Computed values

1. bond scission in Ru(CH2CHCHCH2)(CO)3* to give Ru(CO)3* and CH2CHCHCH2* on Ru(0001) with a pre-existing CO adlayer of density 7.5 nm⁻², 1.59 nm² cell: rev-vdW-DF2 (remark: this method missed its lab check on clean surfaces' barriers; the saddle has no imaginary mode on a rigid slab; it binds differently on the clean surface) change in transition-state energy from the clean surface, with both energies relative to the gas 2.18 eV
2. Si(100)-(2×1), with one H on each dimer atom, reaction Si-H* + ZrI4 → Si-ZrI3* + HI (ligand exchange on a hydrogen-ended surface), 1.18 nm² cell: r²SCAN+rVV10 ZPE(TS) − ZPE(adsorbed reactants) -0.10 eV, ZPE contribution to the barrier height measured from the separated reactants -0.09 eV, ZPE(adsorbed pre-reaction complex) − ZPE(separated reactants) 0.01 eV, zero-point energy correction to the reaction energy (separated reactants to separated products) -0.08 eV